| Crystal | Symmetry | System | Method | Remark | Result | measured |
|---|---|---|---|---|---|---|
| InBi(100) slab | #129 | t_film = 9.9 Å | DFT (PBE) | - | surface energy per unit area 0.37 J/m2 | - |
| HfSTe | #156 | - | rev-vdW-DF2 | - | cell volume per atom 26.0 A^3/atom | - |
| InGaO3 | R32 | - | DFT (PBEsol) | - | calculated band gap 1.60 eV | InGaO3 (β-Ga2O3 type, C2/m): band gap 3.3 eV (approximate) |
| CdPbSeTe(112̄0) slab | #156 | t_film = 6.9 Å | DFT (PBE) | - | electron affinity 3.32 eV | - |
| ordered Hf₀.₅Zr₀.₅N | #187 | - | DFT (PBE) | - | mean density of states in a window of roughly ±0.2 eV centred on EF 0.269 states/eV per atom; Voigt–Reuss–Hill shear modulus 150.9 GPa; E_VRH 378.1 GPa; single-crystal elastic constant C11 495.8 GPa; single-crystal elastic constant C12 144.6 GPa; single-crystal elastic constant C13 121.1 GPa | - |
| NiAg₃(111) slab | #221 | t_film = 11.3 Å | DFT (PBEsol) | - | ⟨dNN⟩ 2.714 Å; film thickness (nucleus to nucleus) 9.092 Å; minimum atomic pair distance r_min 2.654 Å | - |
| GeSi₂ | #2 | V_Si× defect (site 3 of 4), Ge-rich environment, 24 atoms per supercell | DFT (PBE) | - | E_f 2.24 eV | - |
| ordered Ta₀.₅Nb₀.₅Al₃ | #12 | V_Al× defect (next to 8 Al, 1 Nb and 3 Ta), supercell size: 24 atoms, reference: pure elements | DFT (PBE) | doubtful: it includes the strain energy of another functional's geometry | E_f 2.61 eV | - |
| ScRh₃B | #221 | - | LAK | - | mean density of states in a window of roughly ±0.4 eV centred on EF 0.521 states/eV per atom | - |
| MgC₂(001) slab | #139 | t_film = 16.9 Å | PET-OMAD-S (machine-learned potential) | - | surface energy per unit area 1.06 J/m2 | - |
| KFeSe2 | C2 | neutral Se vacancy, 32-atom cell | DFT (PBEsol) | - | total spin moment per cell 0.000 μB; highest spin magnetic moment among all atomic sites 2.673 μB | - |
| GaN(112̄0) slab | #166 | t_film = 6.3 Å | PET-OMat-S (machine-learned potential) | - | surface energy per unit area 1.40 J/m2 | - |
| B2 AlRh | - | Mo_Al defect, 25% Mo-doped | r2SCAN meta-GGA | - | mean density of states in a window of roughly ±0.4 eV centred on EF 0.627 states/eV per atom; spin polarization P close to the Fermi level 57.10 %; total spin moment per cell 2.671 μB; highest spin magnetic moment among all atomic sites 1.480 μB | - |
| SiC | #45 | - | DFT (PBE) | - | alloy formation energy referenced to the Ia3̄ phases of silicon and carbon 3.650 meV atom⁻¹ | - |
| FeNiB | Ima2 | (010) surface, 10.0 Å film | DFT (PBEsol) | - | ⟨dNN⟩ 2.040 Å; film thickness (nucleus to nucleus) 9.037 Å; minimum atomic pair distance r_min 1.898 Å | - |
| Cs4NF | C2/m | (010) surface, 9.0 Å film | DFT (PBE) | doubtful | mean density of states in a window of roughly ±0.2 eV centred on EF 0.580 states/eV per atom | - |